When HfRh3 in Pm-3m (averaged over orientations, single crystal with fully diffuse surfaces) is calculated with PBEsol + a Boltzmann size-effect model (remark: not checked against measurements; its bulk resistivity comes from a calculation that missed its lab check), the square-wire resistivity at 295 K (5 nm wide) is 25.8 μΩ cm, the square-wire resistivity at 295 K (10 nm wide) is 18.4 μΩ cm, the square-wire resistivity at 295 K (20 nm wide) is 14.7 μΩ cm and the square-wire resistivity at 295 K (50 nm wide) is 12.4 μΩ cm.
We ran r2SCAN + a Boltzmann size-effect model on alpha′-Ag$_{3}$In in No. 221 ((111) surface orientation, in-plane transport direction orthogonal to [10$\bar{1}$], no grain boundaries, purely diffuse surface scattering) (remark: not checked against measurements; its bulk resistivity comes from a calculation that missed its lab check) and found that its square-wire resistivity at 295 K (5 nm wide) is 25.2 μΩ cm, its square-wire resistivity at 295 K (10 nm wide) is 15.3 μΩ cm and its square-wire resistivity at 295 K (20 nm wide) is 10.3 μΩ cm.
We ran r2SCAN + a Boltzmann size-effect model on MgAu$_{2}$Ga intermetallic in No. 194 ((10$\bar{1}$1) surface orientation, in-plane transport direction orthogonal to [$\bar{1}$2$\bar{1}$0], no grain boundaries, purely diffuse surface scattering) (remark: not checked against measurements; its bulk resistivity comes from a calculation that missed its lab check) and found that its square-wire resistivity at 295 K (5 nm wide) is 70.0 μΩ cm, its square-wire resistivity at 295 K (10 nm wide) is 43.8 μΩ cm and its square-wire resistivity at 295 K (20 nm wide) is 30.3 μΩ cm.
When L12 LaSn3 in Pm-3m ((110) top surface, current along [001], single crystal with fully diffuse surfaces) is calculated with r2SCAN + a Boltzmann size-effect model (remark: not checked against measurements; its bulk resistivity comes from a calculation that missed its lab check; the lattice has imaginary phonons at 295 K in one or more functionals), the square-wire resistivity at 295 K (5 nm wide) is 47.0 μΩ cm, the square-wire resistivity at 295 K (10 nm wide) is 36.5 μΩ cm and the square-wire resistivity at 295 K (20 nm wide) is 31.4 μΩ cm.
When NbRh$_{3}$ intermetallic in No. 221 ((111) surface orientation, in-plane transport direction orthogonal to [10$\bar{1}$], no grain boundaries, purely diffuse surface scattering) is calculated with r2SCAN + a Boltzmann size-effect model (remark: not checked against measurements; its bulk resistivity comes from a calculation that missed its lab check), the square-wire resistivity at 295 K (5 nm wide) is 26.8 μΩ cm, the square-wire resistivity at 295 K (10 nm wide) is 17.9 μΩ cm and the square-wire resistivity at 295 K (20 nm wide) is 13.2 μΩ cm.
We ran RPBE + a Boltzmann size-effect model on the tantalum aluminum carbide Ta$_{3}$AlC$_{2}$ in No. 194 (single-crystalline, specularity parameter p = 0, average over crystal orientations) (remark: not checked against measurements; its bulk resistivity comes from a calculation that missed its lab check) and found that its square-wire resistivity at 295 K (5 nm wide) is 176 μΩ cm, its square-wire resistivity at 295 K (10 nm wide) is 103 μΩ cm, its square-wire resistivity at 295 K (20 nm wide) is 65.7 μΩ cm and its square-wire resistivity at 295 K (50 nm wide) is 42.9 μΩ cm.
When bcc molybdenum (single-crystalline, specularity parameter p = 0, average over crystal orientations) is calculated with r2SCAN + a Boltzmann size-effect model (remark: not checked against measurements), the square-wire resistivity at 295 K (5 nm wide) is 17.6 μΩ cm, the square-wire resistivity at 295 K (10 nm wide) is 11.5 μΩ cm, the square-wire resistivity at 295 K (20 nm wide) is 8.34 μΩ cm and the square-wire resistivity at 295 K (50 nm wide) is 6.45 μΩ cm.
When β-zirconium monosilicide (single-crystalline, specularity parameter p = 0, average over crystal orientations) is calculated with r2SCAN + a Boltzmann size-effect model (remark: not checked against measurements; its bulk resistivity comes from a calculation that missed its lab check), the square-wire resistivity at 295 K (5 nm wide) is 60.6 μΩ cm, the square-wire resistivity at 295 K (10 nm wide) is 36.9 μΩ cm, the square-wire resistivity at 295 K (20 nm wide) is 24.8 μΩ cm and the square-wire resistivity at 295 K (50 nm wide) is 17.5 μΩ cm.
When Pt$_{2}$CdZn intermetallic in No. 123 ((101)-oriented single crystal, current direction [010], completely diffuse boundary scattering at the surfaces) is calculated with r2SCAN + a Boltzmann size-effect model (remark: not checked against measurements; its bulk resistivity comes from a calculation that missed its lab check), the square-wire resistivity at 295 K (5 nm wide) is 36.3 μΩ cm, the square-wire resistivity at 295 K (10 nm wide) is 20.3 μΩ cm and the square-wire resistivity at 295 K (20 nm wide) is 12.1 μΩ cm.
When calcium nickel nitride in No. 131 ((110)-oriented single crystal, current direction [1$\bar{1}$0], completely diffuse boundary scattering at the surfaces) is calculated with r2SCAN + a Boltzmann size-effect model (remark: not checked against measurements; its bulk resistivity comes from a calculation that missed its lab check), the square-wire resistivity at 295 K (5 nm wide) is 24.5 μΩ cm, the square-wire resistivity at 295 K (10 nm wide) is 13.6 μΩ cm and the square-wire resistivity at 295 K (20 nm wide) is 7.98 μΩ cm.
We ran r2SCAN + a Boltzmann size-effect model on BaAg5 in P6/mmm ((0001) top surface, current in that plane and perpendicular to [11-20], single crystal with fully diffuse surfaces) (remark: not checked against measurements; its bulk resistivity comes from a calculation that missed its lab check) and found that its square-wire resistivity at 295 K (5 nm wide) is 90.1 μΩ cm, its square-wire resistivity at 295 K (10 nm wide) is 63.1 μΩ cm and its square-wire resistivity at 295 K (20 nm wide) is 49.7 μΩ cm.
We ran r2SCAN + a Boltzmann size-effect model on C54 titanium disilicide in No. 70 ((101)-oriented top face, current lying in the (101) plane and normal to [10$\bar{1}$], single-crystalline, specularity p = 0, setting with a < b < c) (remark: not checked against measurements; its bulk resistivity comes from a calculation that missed its lab check) and found that its square-wire resistivity at 295 K (5 nm wide) is 30.6 μΩ cm, its square-wire resistivity at 295 K (10 nm wide) is 20.7 μΩ cm and its square-wire resistivity at 295 K (20 nm wide) is 15.7 μΩ cm.
When Au$_{2}$Be intermetallic in No. 139 ((101)-oriented single crystal, current direction [010], completely diffuse boundary scattering at the surfaces) is calculated with r2SCAN + a Boltzmann size-effect model (remark: not checked against measurements; its bulk resistivity comes from a calculation that missed its lab check), the square-wire resistivity at 295 K (5 nm wide) is 24.1 μΩ cm, the square-wire resistivity at 295 K (10 nm wide) is 16.3 μΩ cm and the square-wire resistivity at 295 K (20 nm wide) is 12.1 μΩ cm.
When Cd$_{3}$In intermetallic in No. 221 ((001)-oriented single crystal, current direction [100], completely diffuse boundary scattering at the surfaces) is calculated with PBEsol + a Boltzmann size-effect model (remark: not checked against measurements; its bulk resistivity comes from a calculation that missed its lab check; the lattice has imaginary phonons at 295 K in one or more functionals), the square-wire resistivity at 295 K (5 nm wide) is 25.4 μΩ cm, the square-wire resistivity at 295 K (10 nm wide) is 16.4 μΩ cm and the square-wire resistivity at 295 K (20 nm wide) is 11.9 μΩ cm.
We ran RPBE + a Boltzmann size-effect model on L12 zirconium trialuminide in No. 221 (single-crystalline, specularity parameter p = 0, average over crystal orientations) (remark: not checked against measurements; its bulk resistivity comes from a calculation that missed its lab check) and found that its square-wire resistivity at 295 K (5 nm wide) is 29.2 μΩ cm, its square-wire resistivity at 295 K (10 nm wide) is 19.6 μΩ cm, its square-wire resistivity at 295 K (20 nm wide) is 14.7 μΩ cm and its square-wire resistivity at 295 K (50 nm wide) is 12.0 μΩ cm.
We ran r2SCAN + a Boltzmann size-effect model on ditantalum silicide in No. 140 ((101)-oriented single crystal, current direction [11$\bar{1}$], completely diffuse boundary scattering at the surfaces) (remark: not checked against measurements; its bulk resistivity comes from a calculation that missed its lab check) and found that its square-wire resistivity at 295 K (5 nm wide) is 72.5 μΩ cm, its square-wire resistivity at 295 K (10 nm wide) is 55.6 μΩ cm and its square-wire resistivity at 295 K (20 nm wide) is 47.0 μΩ cm.